DFT-r2SCAN run on cubic perovskite strontium stannate, metal: Li finished: reduction limit V_red (vs. Li) = 1.44 V, specific capacity for the first step of reduction by lithium = 70 mAh/g